Simulation summary

Task: estimate the r²SCAN+rVV10 result for a (001)-oriented surface of TcAcGe (No. 129).
Answer: work function 2.29 eV

Q: What does r²SCAN+rVV10 give for a (001)-oriented surface of Th2CrN3 (No. 71)?
A: The work function is 2.07 eV.